Calculated properties

HSE06 hybrid DFT run on In5Al [Cmmm], (010) surface, 13.2 Å film finished: E_vac − EF = 4.2 eV
r²SCAN+SOC run on Au₃Ag₂In [P6̄m2], (112̄0) surface, t_film = 8.9 Å finished: E_vac − EF = 4.5 eV
DFT (PBEsol) run on TiVC2, (11-20) film, about 7 Å thick (on the ordered crystal's own axes) finished: E_vac − EF = 3.9 eV
HSE06 hybrid DFT run on BaSrPtGe [R3m], (112̄0) surface, t_film = 11.0 Å finished: E_vac − EF = 2.8 eV
DFT (PBEsol) run on GaAlNAs [P2221], (110) surface, 10.7 Å film (remark: doubtful) finished: E_vac − EF = 4.8 eV
WC run on HfTi₂V₂N₅ [I4/mmm], (001) surface, t_film = 10.6 Å finished: E_vac − EF = 3.1 eV
DFT (PBEsol) run on PtAg₂Cu₄ [R3m], (112̄0) surface, t_film = 4.1 Å finished: E_vac − EF = 4.6 eV
HISS+SOC run on Ir₂AuSi₂ [I4/mmm], (101) surface, t_film = 6.9 Å finished: E_vac − EF = 4.6 eV
PBEsol+D3(BJ) run on BaMgAg [I4/mmm], (100) surface, 11.8 Å film finished: E_vac − EF = 2.9 eV
SOGGA run on MgHfZn₂ [Fm3̄m], (110) surface, t_film = 4.6 Å finished: E_vac − EF = 3.8 eV
r2SCAN meta-GGA run on Ru₅Rh, thin film exposing the (100) face, t_film ≈ 12 Å, surface ∥ parent {10-11}_hex finished: E_vac − EF = 5.1 eV
HSE06 hybrid DFT run on La2NiGa6 [Fm-3m], (110) surface, 9.4 Å film finished: E_vac − EF = 3.9 eV
r2SCAN meta-GGA run on BaPd2Sb2, (100) film, about 7 Å thick, with Cu for the outermost Pd finished: E_vac − EF = 3.8 eV
r2SCAN meta-GGA run on Ti₆ZnTe₂ [P6̄2m], (101̄0) surface, t_film = 6.1 Å finished: E_vac − EF = 3.6 eV
DFT (PBEsol) run on Ni₂B [Pnma], (010) surface, t_film = 9.6 Å finished: E_vac − EF = 5.0 eV
r²SCAN+SOC run on Sc3BiTe2 [Immm], (001) surface, 18.6 Å film finished: E_vac − EF = 3.1 eV